InIrSe3 [R-3], Mössbauer hyperfine parameters of 193Ir / r2SCAN+rVV10 / Ir quadrupole splitting 1.32 mm/s / electric field gradient (EFG) Vzz at iridium nuclei 8.57 ×10²¹ V/m² / electric field gradient asymmetry η at the iridium nucleus 0.00
C6H7AuN4 [P-1], Mössbauer hyperfine parameters of 197Au / r2SCAN+rVV10 / Au quadrupole splitting -9.95 mm/s / electric field gradient (EFG) Vzz at gold nuclei -93.8 ×10²¹ V/m² / electric field gradient asymmetry η at the gold nucleus 0.02
Au2CoLa8Rh [P2/m], Mössbauer hyperfine parameters of 197Au / r²SCAN / Au quadrupole splitting -2.48 mm/s / electric field gradient (EFG) Vzz at gold nuclei -23.3 ×10²¹ V/m² / electric field gradient asymmetry η at the gold nucleus 0.09
La3AgAu [Cmcm], 197Au Mössbauer spectrum / r²SCAN / Au quadrupole splitting -0.36 mm/s / electric field gradient (EFG) Vzz at gold nuclei -3.33 ×10²¹ V/m² / electric field gradient asymmetry η at the gold nucleus 0.23
AuNb4Te8 [R-3m], Mössbauer hyperfine parameters of 197Au / r2SCAN+rVV10 / Au quadrupole splitting -0.17 mm/s / electric field gradient (EFG) Vzz at gold nuclei -1.60 ×10²¹ V/m² / electric field gradient asymmetry η at the gold nucleus 0.00
B3Ir [P6_3/mmc], Mössbauer hyperfine parameters of 193Ir / r²SCAN / Ir quadrupole splitting 0.23 mm/s
Ga5IrSr [P4/mmm], Mössbauer hyperfine parameters of 193Ir / r²SCAN / Ir quadrupole splitting 0.36 mm/s / electric field gradient (EFG) Vzz at iridium nuclei 2.32 ×10²¹ V/m² / electric field gradient asymmetry η at the iridium nucleus 0.00
Au2IrLa3Mg3 [P-62m], Mössbauer hyperfine parameters of 193Ir / r²SCAN / Ir quadrupole splitting -1.68 mm/s / electric field gradient (EFG) Vzz at iridium nuclei -10.9 ×10²¹ V/m² / electric field gradient asymmetry η at the iridium nucleus 0.00
AuBaGe3Sr [Fmmm], Mössbauer hyperfine parameters of 197Au / r²SCAN / Au quadrupole splitting 3.25 mm/s / electric field gradient (EFG) Vzz at gold nuclei 30.5 ×10²¹ V/m² / electric field gradient asymmetry η at the gold nucleus 0.16
AuMg5Pt6 [Immm], Mössbauer hyperfine parameters of 197Au / r²SCAN / Au quadrupole splitting -1.14 mm/s / electric field gradient (EFG) Vzz at gold nuclei -10.7 ×10²¹ V/m² / electric field gradient asymmetry η at the gold nucleus 0.18
Au2Cu3La2 [C2/m], Mössbauer hyperfine parameters of 197Au / r²SCAN / Au quadrupole splitting 2.87 mm/s / electric field gradient (EFG) Vzz at gold nuclei 25.4 ×10²¹ V/m² / electric field gradient asymmetry η at the gold nucleus 0.64
Sr2NiIrO6 [P21/c], 193Ir Mössbauer spectrum / r²SCAN / Ir quadrupole splitting -0.22 mm/s / electric field gradient (EFG) Vzz at iridium nuclei -1.40 ×10²¹ V/m² / electric field gradient asymmetry η at the iridium nucleus 0.45